First-principles data

orthorhombic Sr₂Bi₂S₇ (Imma, orthorhombic) / HSE06 (remark: doubtful: it includes the strain energy of another functional's geometry) / formation energy from the elements -0.71 eV atom⁻¹
orthorhombic Sn₄PbSi₃ (Amm2, orthorhombic) / MACE-MPA-0 (machine-learned potential) / formation energy from the elements 0.21 eV atom⁻¹
orthorhombic AgZnCdTlS₄ (Aem2, orthorhombic) / PET-OMat-S+D3(BJ) (machine-learned potential) / formation energy from the elements -0.47 eV atom⁻¹
trigonal InSeBr (P3m1, trigonal) / vdW-DF3-opt1 / formation energy from the elements -0.78 eV atom⁻¹
tetragonal Na₅CoSeO₂ (P4/mmm, tetragonal) / r2SCAN / formation energy from the elements -1.31 eV atom⁻¹
orthorhombic SrZnF₄ (Cmcm, orthorhombic) / PET-MAD-S 1.6 (machine-learned potential) / formation energy from the elements -3.39 eV atom⁻¹
Ga2AlB2P5 (R3m) / r2SCAN / formation energy from the elements -0.30 eV atom⁻¹
Mg5Y (P6/mmm) / HSE06 (remark: doubtful: it includes the strain energy of another functional's geometry) / formation energy from the elements -0.02 eV atom⁻¹
monoclinic YScN₂ (C2/m, monoclinic) / r2SCAN / formation energy from the elements -2.06 eV atom⁻¹
orthorhombic CoNi₄Ag₃ (Cmmm, orthorhombic) / r2SCAN+rVV10 (remark: doubtful: it includes the strain energy of another functional's geometry) / formation energy from the elements 0.31 eV atom⁻¹
hexagonal VCu₃ (P6₃/mmc, hexagonal) / MACE-MPA-0 (machine-learned potential) (remark: not the ground state) / formation energy from the elements 0.17 eV atom⁻¹
orthorhombic MgCuAgI₄ (Ama2, orthorhombic) / PET-OMat-S (machine-learned potential) / formation energy from the elements -0.66 eV atom⁻¹
tetragonal Mg₂LaSi₂ (P4/mmm, tetragonal) / PET-OMAD-S (machine-learned potential) / formation energy from the elements -0.47 eV atom⁻¹
hexagonal ZnIn₂GeO₆ (P-6m2, hexagonal) / PBEsol / formation energy from the elements -1.52 eV atom⁻¹
tetragonal SrMnGa (P4/nmm, tetragonal) / PBEsol / formation energy from the elements -0.07 eV atom⁻¹
rhombohedral Mg₂AsBiO₆ (R3, rhombohedral) / HSE06 / formation energy from the elements -1.84 eV atom⁻¹
orthorhombic BaPbSnO₄ (Cmc2₁, orthorhombic) / GAM / formation energy from the elements -1.63 eV atom⁻¹
tetragonal V₅RhGa₂ (P-4m2, tetragonal) / MS2 (remark: doubtful: it includes the strain energy of another functional's geometry) / formation energy from the elements -0.40 eV atom⁻¹
triclinic Cs₂H₂SSe (P-1, triclinic), P-1 ordered phase, 100% dissimilar pairs / PET-OMAD-S (machine-learned potential) / formation energy from the elements -0.77 eV atom⁻¹
triclinic Y₄V₃GaO₁₂ (P-1, triclinic) / PBEsol / formation energy from the elements -3.00 eV atom⁻¹
orthorhombic Mg₂AgAlS₄ (Ama2, orthorhombic) / PET-MAD-S 1.6 (machine-learned potential) / formation energy from the elements -1.28 eV atom⁻¹
tetragonal Ta₂Ir₅RuC₄ (I4/mmm, tetragonal) / TM (remark: doubtful: it includes the strain energy of another functional's geometry) / formation energy from the elements 0.68 eV atom⁻¹
tetragonal La₂In₂O₄I₃Br (I4mm, tetragonal) / optB88-vdW / formation energy from the elements -2.19 eV atom⁻¹
hexagonal ReCoSi (P-62m, hexagonal) / HSE06 (remark: doubtful: it includes the strain energy of another functional's geometry) / formation energy from the elements -0.21 eV atom⁻¹